Simulation summary

anatase titanium dioxide, N_{O}-F_{O}, charge +1, spin 1/2, about Cs symmetry, nucleus: N with 3 Ti at 2.00 to 2.05 Å, part of the defect and with the most spin; r2SCAN on HSE06 geometries (remark: this charge is never the stable one; in a test radical the isotropic part was over 25% off the all-electron value); ¹⁴N Fermi contact hyperfine constant: 44.1 MHz; ¹⁴N anisotropic hyperfine constant b (A∥ = a + 2b): 36.3 MHz
HfO₂ (amorphous, surface OH: 6.7 nm⁻²), band of the bend of OH bonded to two Hf (the 2nd highest in wavenumber of 5 such; one mode per cell) at the reacting site before the step O-H* + MoO2Cl2 → O-MoO2Cl* + HCl, 1.2 nm² cell; rev-vdW-DF2 (remark: not checked against measurements; one small patch, and a learned potential made the glass); infrared intensity per cell for polarization perpendicular to the surface: 23 km/mol
α-alumina, Niᵢ, neutral; hybrid DFT (HSE06); on-site IFC of Ni (softest axis): 6.7 eV/Å²; Ni self-force constant in the principal direction of intermediate stiffness: 14.4 eV/Å²; Ni self-force constant along the stiffest principal axis: 28.6 eV/Å²
α-cristobalite SiO₂(101) with a trimethylsiloxy grafting density of 2.4 nm⁻² and 2.4 OH groups per nm², band of the C-H stretch of CH3 bonded to Si (one mode per cell) at the reacting site after the step O-H* + HfCl4 → O-HfCl3* + HCl, 1.6 nm² cell; DFT (PBEsol) (remark: one of several forms of this termination; the product may have lower forms); mean internuclear distance r of the bonds taking part in the stretch: 1.104 Å
BN [F-43m], Be on B's site next to Si on B's site, charge 0, atom: Be with 4 N at 1.62 to 1.66 Å, part of the defect; PBEsol ΔSCF on r2SCAN geometries (remark: such values missed their lab check, which had only other elements); ΔEB(Be 1s) relative to Be_B (q = -1): 0.87 eV
diamond cubic Si [Fd-3m], Al on Si's site next to S on Si's site, net spin 0 μB at charge +1 and 1 μB at charge 0; DFT (r2SCAN); mass-weighted atomic displacement between the relaxed +1 and 0 charge states: 1.72 amu^½ Å; largest shift in atomic position between the relaxed +1 and 0 charge states: 0.19 Å
H interstitial defect in a-In-Ga-Sn-Zn-O (In:Ga:Sn:Zn = 2:1:1:2 at.), mean over O sites bonded to 1 In + 1 Ga + 1 Zn; DFT (r2SCAN) (remark: a learned potential made the glass; not checked against measurements); energy relative to the average O site, charge +1: -0.14 eV
the gas-phase abstraction Rh(EtCp)(CO)2 + H → Rh(cyclo[C(CH2CH2)CHCHCHCH])(CO)2 + H2; transition-state theory with Eckart tunneling on PBE0-D3(BJ)//ωB97X-D3(BJ) (remark: not checked against measurements); log10 of the high-pressure-limit rate constant (cm³ molecule⁻¹ s⁻¹) at 100 °C: -14.7; log10 of the high-pressure-limit rate constant (cm³ molecule⁻¹ s⁻¹) at 200 °C: -13.9; log10 of the high-pressure-limit rate constant (cm³ molecule⁻¹ s⁻¹) at 300 °C: -13.3; log10 of the high-pressure-limit rate constant (cm³ molecule⁻¹ s⁻¹) at 400 °C: -12.9
dissociation step *CH₃OH → *CH₃ + *OH on Cl/Mo(110) with 5.3 Cl atoms per nm² already on the surface, 1.12 nm² cell; optB88-vdW//rev-vdW-DF2 (remark: not checked against measurements; the layer rearranges into a higher form than its reference, and a lower one may exist); ΔEr (each adsorbed species calculated separately): -1.15 eV
AlClI–I bond-breaking step AlClI₂* → AlClI* + I* on Al-terminated D023-ZrAl₃(110); harmonic transition-state theory on r2SCAN+rVV10//rev-vdW-DF2 (remark: the same calculation in rev-vdW-DF2 missed its lab check on barriers; the saddle is mainly another motion than the bond's breaking); log10 of the forward rate coefficient in s⁻¹ at 200 °C: 11.8; log10 of the forward rate coefficient in s⁻¹ at 300 °C: 11.9; log10 of the forward rate coefficient in s⁻¹ at 400 °C: 12.0; log10 of the reverse rate constant in s⁻¹ at 300 °C, per site at unit coverages: 10.3; log10 of the reaction probability per incident gas molecule at 300 °C: 0.0
gas-phase conversion of YCl₃ to Y(CH₃O)Cl₂ via protonolysis by CH₃OH with release of HCl; collision-limit rate theory on CCSD(T)//ωB97X-D3(BJ) (remark: the same calculation in ωB97M-V missed its lab check on rates; no saddle was found, and the real rate may be far lower; the pair may be trapped as a complex); log10 k∞ at 100 °C (upper limit, k∞ in cm³ molecule⁻¹ s⁻¹): -13.0; log10 k∞ at 200 °C (upper limit, k∞ in cm³ molecule⁻¹ s⁻¹): -12.3; log10 k∞ at 300 °C (upper limit, k∞ in cm³ molecule⁻¹ s⁻¹): -11.8; log10 k∞ at 400 °C (upper limit, k∞ in cm³ molecule⁻¹ s⁻¹): -11.4
bare Rh(111) substrate, ordered monolayer of the thiol C12H10S (R-SH → RS* + ½ H2, R = biphenyl-4-yl), 4.02 molecules per nm², 2 per cell; r2SCAN+rVV10 on rev-vdW-DF2 geometries (remark: this kind of calculation missed its lab check; such changes were mostly too negative); work function shift relative to the uncoated surface: -1.76 eV
Si–O bond cleavage in SiF₃-OTi(OH)₃ (titanium silicate cluster model) by HF in aqueous solution, 3 further explicit waters, etchant at 1 mol/L, associative path; PBE0-D3(BJ)/SMD//B3LYP-D4 (remark: this method missed its lab check; includes the metal's uptake of water; the metal may hold too few waters; forms with a further bridge, which can be much lower, were left out); G(INT3, adduct) − G(separated reactants) at 25 °C: 3.9 kJ mol⁻¹; relative Gibbs energy of intermediate 4 (adduct, 25 °C, separated reactants taken as zero): 17.2 kJ mol⁻¹; G_rel of the 5th TS (Si-O bond scission, T = 25 °C, referenced to separated reactants): 28.7 kJ mol⁻¹; ΔGPC relative to isolated reactants (T = 25 °C): 4.5 kJ mol⁻¹
4H-silicon carbide, Hᵢ-As_{Si}, on the quasi-cubic site of Si, net spin 0 μB at charge +2 and 1 μB at charge +1, in a metastable form at charge +2; hybrid DFT (HSE06) (remark: one charge is never the lowest (negative U); the pair isn't bound at some charges); mass-weighted atomic displacement between the relaxed +2 and +1 charge states: 2.66 amu^½ Å; largest shift in atomic position between the relaxed +2 and +1 charge states: 1.92 Å
amorphous oxide of Ga and Zn in the atomic ratio 1:2, Zn atom (bonded to 4 O at 1.86 to 2.21 Å), defect-free, quenched sample 4; LAK on r2SCAN geometries (remark: such values missed their lab check; a learned potential made the glass); ⁶⁷Zn quadrupole coupling C_Q (eQV_zz/h): 45.0 MHz
HfSiO4 [I41/amd], Mn on Hf's site, charge +2, spin 5/2, about Cs symmetry, nucleus: O with 1 Si at 1.64 Å and 1 Hf at 2.15 Å, 2.83 Å from the atom with the most spin, mean of 2 alike; hybrid DFT (HSE06); oxygen-17 hyperfine interaction tensor eigenvalue closest to zero: 7.74 MHz; principal component of A(¹⁷O) with the second-largest magnitude: 8.81 MHz; ¹⁷O principal hyperfine coupling constant (largest in magnitude): -53.3 MHz; core-polarisation term of the isotropic ¹⁷O HFCC: 17.4 MHz
amorphous oxide of In and Zn in the atomic ratio 1:5, O atom (neighbours Zn at 1.91 Å (which has 3 O), Zn at 2.07 Å (4 O), Zn at 2.14 Å (4 O), In at 2.14 Å (5 O); 2.35 Å from the defect) at an O vacancy (charge +2; the missing O was bonded to 1 In and 3 Zn; nearest metals Zn at 1.7 Å, Zn at 1.9 Å, Zn at 2.5 Å, In at 2.7 Å and Zn at 3.3 Å), 1 eV broadening, energy scale calibrated to ZnO's measured peak; r2SCAN with a full core hole (remark: such values missed their lab check; a learned potential made the glass; includes a lasting rearrangement of the glass); O K-edge absorption onset at a cross section of 0.25 Mb: 531.80 eV; normalized first moment of the O K-edge XAS spectrum over 528–548 eV: 538.34 eV; energy of the 1st of 2 peaks in the oxygen K-edge X-ray absorption spectrum: 533.4 eV; position of the 2nd of 2 oxygen K-edge absorption peaks: 544.2 eV
bare Pt(111), reaction WF5* → WF4* + F* (further dissociation; following WF6 → WF5* + F*; the grafted W is bonded to one Pt of the surface), 1.07 nm² cell; transition-state theory on r2SCAN+rVV10 (remark: not checked against measurements; its electronic state is in doubt); log10 of k in 1/s for the activated step at a temperature of 100 °C: 1.1; log10 of k in 1/s for the activated step at a temperature of 200 °C: 3.4; log10 of k in 1/s for the activated step at a temperature of 300 °C: 4.9; log10 of k in 1/s for the activated step at a temperature of 400 °C: 6.0
wurtzite GaN [P63mc], Zn on Ga's site next to interstitial F, in its lowest form at each charge; hybrid DFT (HSE06) (remark: not checked against measurements); E_f(strained) − E_f(unstrained) for q = -1 at EF = E_VBM, hydrostatic ΔV/V0 = -1.5%: 224 meV; E_f(strained) − E_f(unstrained) for q = -1 at EF = E_VBM, hydrostatic ΔV/V0 = +1.5%: -219 meV; formation energy at -2% (001) biaxial strain relative to the unstrained crystal, charge state -1, Fermi level at the valence band maximum: 268 meV; formation enthalpy change of the defect in charge state -1 with uniaxial loading along [100] to -1% strain, preferred orientation, Fermi energy at the valence-band edge: 6 meV; formation enthalpy change of the defect in charge state -1 with uniaxial loading along [100] to +1% strain, preferred orientation, Fermi energy at the valence-band edge: -91 meV
t-Hf₀.₅Zr₀.₅O₂ (100) slab in vacuum (P42/nmc, 8 cation layers), indexed on a 3.6 × 3.6 × 5.2 Å cell, Hf and Zr in alternate planes, with 3 NH3 taken up on each face per 37 Å² cell; LDA on r2SCAN+rVV10 geometries (remark: not checked against measurements; some molecules are loosely bound and turn easily; sensitive to the arrangement of H); magnitude of the vacuum potential step across the slab: 0.00 eV
(100) facet of LiF, reaction Li* + F* + en(g) → Li vacancy + LiF(en)(g) (en = ethylenediamine) at a top Li atom (originally bonded to 5 F), 1.18 nm² cell; ωB97M-V//r2SCAN+rVV10 (remark: not checked against measurements); energy of the overall reaction per atom removed: 2.71 eV
amorphous In-Ga-Zn-O (In:Ga:Zn = 1:3:6), Zn atom (neighbours O at 1.81, 1.89 and 2.01 Å; nearest metal Zn at 2.70 Å; 2.38 Å from the defect) at an O vacancy (charge +2; the missing O was bonded to 4 Zn; nearest metals Zn at 2.4 Å, Zn at 2.8 Å, Zn at 3.0 Å, Zn at 3.1 Å and Ga at 3.6 Å); DFT (r2SCAN) (remark: such values missed their lab check; a learned potential made the glass; includes a lasting rearrangement of the glass); ⁶⁷Zn quadrupole coupling C_Q (eQV_zz/h): 52.3 MHz; quadrupole asymmetry parameter η: 0.71
near-interface N_O plus H in an a-Al₂O₃/a-InGa₃Zn₂O₈ stack, 0.2 Å into the amorphous InGa3Zn2O8 from interface 1; hybrid DFT (HSE06) (remark: one site in one model; includes a wider rearrangement of the stack; an unsure charge correction; the passivant doesn't stay bonded at the defect; not checked against measurements); energy released on binding a free H atom, with the defect in charge state +4 both before and after: 3.98 eV
CH₃OH* → CH₂OH* + H* on Ru(0001) already carrying 2.0 × 10¹⁴ CH₂CHCHCH₂/cm², 1.02 nm² cell; optB88-vdW//rev-vdW-DF2 (remark: the same calculation in rev-vdW-DF2 missed its lab check on clean surfaces' barriers; any barrier to entering the layer is left out); ETS relative to the gas-phase reactant: 0.15 eV